Computed values

RPBE//r2SCAN+rVV10 predicts that the removal of one surface atom as Rh(g) on F-adsorbed Rh(100) (θ = 7.0 F/nm², initially adsorbate-free surface) (1.15 nm² supercell) (remark: not checked against measurements; an upper bound) has a ΔE_removal at the most favorable site found, with any ligands drawn from the surface of 5.40 eV.
r2SCAN+rVV10 predicts that the removal of one surface atom as CCl4(g) on diamond(111), with one H on each top C atom, after replacing 4.6 H per nm² by Cl (0.88 nm² supercell) (remark: not checked against measurements; an upper bound) has a ΔE_removal at the most favorable site found, with any ligands drawn from the surface of 11.82 eV.
HSE06//r2SCAN+rVV10 predicts that the removal of one surface atom as SiH2(g) on asymmetric-dimer Si0.5Ge0.5(100)-p(2×2) dosed from the pristine state to 8.2 adsorbed H per nm² (1.23 nm² supercell) (remark: not checked against measurements; a rebuilt layer, which a real surface needn't reach; an upper bound; one random arrangement of the alloy) has a ΔE_removal at the most favorable site found, with any ligands drawn from the surface of 4.66 eV.
HSE06//r2SCAN+rVV10 predicts that the removal of one surface atom as SiHF2(g) on H-terminated 4H-SiC(0001) (one H per top Si atom) after adsorption of 6.1 HF per nm² (0.98 nm² supercell) (remark: not checked against measurements; a rebuilt layer, which a real surface needn't reach; an upper bound; on the hexagonally stacked one of this polytype's two terraces) has a ΔE_removal at the most favorable site found, with any ligands drawn from the surface of 2.81 eV.
RPBE//r2SCAN+rVV10 gives the removal of one surface atom as MoBr4(g) on Br-adsorbed Mo(211) (θ = 6.2 Br/nm², initially adsorbate-free surface) (0.97 nm² supercell) (remark: not checked against measurements; an upper bound; r2SCAN+rVV10's magnetism here may be an artefact) a ΔE_removal at the most favorable site found, with any ligands drawn from the surface of 6.43 eV.
HSE06//r2SCAN+rVV10 gives the removal of one surface atom as H2O(g) on surface-hydroxylated m-ZrO2(001) having 7.5 bridging hydroxyls (OH) per nm² and then taking up 1.9 HF/nm² (1.07 nm² supercell) (remark: not checked against measurements; an upper bound) a ΔE_removal at the most favorable site found, with any ligands drawn from the surface of 0.99 eV.
r2SCAN+rVV10 gives the removal of one surface atom as GeO(g) on Cl-terminated Ge(100)-(2×1) (one Cl on each dimer atom) after adsorption of 18.8 O per nm² (1.28 nm² supercell) (remark: not checked against measurements; a rebuilt layer, which a real surface needn't reach; an upper bound) a ΔE_removal at the most favorable site found, with any ligands drawn from the surface of 2.52 eV.
r2SCAN+rVV10 predicts that the removal of one surface atom as Co(g) on CoSi2(111) (Si/Co/Si trilayer termination) + 8.2 S/nm² (adsorbed on the bare surface) (1.10 nm² supercell) (remark: not checked against measurements; a rebuilt layer, which a real surface needn't reach; an upper bound) has a ΔE_removal at the most favorable site found, with any ligands drawn from the surface of 5.99 eV.
r2SCAN+rVV10 gives the removal of one surface atom as CuBr(g) on initially bare Cu2O(111), after adsorbing 4.8 HBr per nm² (1.24 nm² cell) (remark: not checked against measurements; a rebuilt layer, which a real surface needn't reach; an upper bound) a ΔE_removal at the most favorable site found, with any ligands drawn from the surface of 3.13 eV.
rev-vdW-DF2//r2SCAN+rVV10 predicts that the removal of one surface atom as Pd(g) on O-adsorbed Pd(111) (θ = 7.6 O/nm², initially adsorbate-free surface) (0.79 nm² supercell) (remark: not checked against measurements; a rebuilt layer, which a real surface needn't reach; an upper bound; its electronic state is in doubt; r2SCAN+rVV10's magnetism here may be an artefact) has a ΔE_removal at the most favorable site found, with any ligands drawn from the surface of 4.42 eV.
r2SCAN+rVV10 predicts that the removal of one surface atom as H2O(g) on F-decorated α-quartz SiO2(0001) (9.7 per nm²) after adsorption of 4.2 HF per nm² (1.44 nm² supercell) (remark: not checked against measurements; a rebuilt layer, which a real surface needn't reach; an upper bound) has a ΔE_removal at the most favorable site found, with any ligands drawn from the surface of 0.73 eV.
RPBE//r2SCAN+rVV10 gives the removal of one surface atom as W(g) on F-adsorbed W(100) (θ = 15.0 F/nm², initially adsorbate-free surface) (0.80 nm² supercell) (remark: not checked against measurements; an upper bound; r2SCAN+rVV10's magnetism here may be an artefact) a ΔE_removal at the most favorable site found, with any ligands drawn from the surface of 9.56 eV.
rev-vdW-DF2//r2SCAN+rVV10 gives the removal of one surface atom as TaH(g) on H-adsorbed cubic TaN(100) (θ = 2.6 H/nm², initially adsorbate-free surface) (0.77 nm² supercell) (remark: not checked against measurements; an upper bound; r2SCAN+rVV10's magnetism here may be an artefact; the starting surface has a lower form) a ΔE_removal at the most favorable site found, with any ligands drawn from the surface of 9.06 eV.
HSE06//r2SCAN+rVV10 predicts that the removal of one surface atom as H2O(g) on initially bare amorphous InGaZnO4 surface at an adsorbed HCl coverage of 3.4 nm⁻² (1.16 nm² supercell) (remark: not checked against measurements; a rebuilt layer, which a real surface needn't reach; an upper bound; one patch of a glass that a learned potential made) has a ΔE_removal at the most favorable site found, with any ligands drawn from the surface of 1.63 eV.
RPBE//r2SCAN+rVV10 gives the removal of one surface atom as TiF4(g) on fluorinated anatase TiO2(101) with 5.2 terminal and 5.2 bridging F per nm², after replacement of 2.6 O per nm² by 2 F each (1.16 nm² supercell) (remark: not checked against measurements; a rebuilt layer, which a real surface needn't reach; an upper bound) a ΔE_removal at the most favorable site found, with any ligands drawn from the surface of 0.02 eV.
RPBE//r2SCAN+rVV10 gives the removal of one surface atom as InI(g) on initially bare InP(110), after adsorbing 4.1 I per nm² (1.47 nm² cell) (remark: not checked against measurements; a rebuilt layer, which a real surface needn't reach; an upper bound) a ΔE_removal at the most favorable site found, with any ligands drawn from the surface of 1.59 eV.
RPBE//r2SCAN+rVV10 gives the removal of one surface atom as Nb(g) on H-adsorbed Nb(110) (θ = 1.1 H/nm², initially adsorbate-free surface) (0.92 nm² supercell) (remark: not checked against measurements; an upper bound) a ΔE_removal at the most favorable site found, with any ligands drawn from the surface of 7.80 eV.
rev-vdW-DF2//r2SCAN+rVV10 gives the removal of one surface atom as NO(g) on bare ZrN(100) following oxygen adsorption, 9.5 × 10¹⁴ cm⁻² O added (0.84 nm² supercell) (remark: not checked against measurements; a rebuilt layer, which a real surface needn't reach; an upper bound; the slab may be too thin) a ΔE_removal at the most favorable site found, with any ligands drawn from the surface of 8.11 eV.
HSE06//r2SCAN+rVV10 predicts that the removal of one surface atom as AlF3(g) on hydroxylated α-Al2O3(1-102), with 4.1 terminal OH and 4.1 bridging OH per nm², after adsorbing 6.6 HF per nm² (1.22 nm² cell) (remark: not checked against measurements; a rebuilt layer, which a real surface needn't reach; an upper bound; the starting surface has a lower form) has a ΔE_removal at the most favorable site found, with any ligands drawn from the surface of 4.60 eV.
RPBE//r2SCAN+rVV10 predicts that the removal of one surface atom as SrBr2(g) on reconstructed hydroxylated tetragonal SrTiO3(001), SrO-terminated, with OH bridging two Sr and lattice OH, after replacing 6.6 OH per nm² by Br (1.21 nm² supercell) (remark: not checked against measurements; a rebuilt layer, which a real surface needn't reach; an upper bound) has a ΔE_removal at the most favorable site found, with any ligands drawn from the surface of 1.69 eV.
r2SCAN+rVV10 gives the removal of one surface atom as NbF5(g) on initially bare NbN(100), after replacing 5.2 N per nm² by 3 F each (0.78 nm² cell) (remark: not checked against measurements; a rebuilt layer, which a real surface needn't reach; an upper bound; the slab may be too thin) a ΔE_removal at the most favorable site found, with any ligands drawn from the surface of 3.96 eV.
r2SCAN+rVV10 predicts that the removal of one surface atom as H2O(g) on initially bare monoclinic WO3(001), after adsorbing 5.5 HBr per nm² (1.08 nm² cell) (remark: not checked against measurements; an upper bound) has a ΔE_removal at the most favorable site found, with any ligands drawn from the surface of 1.12 eV.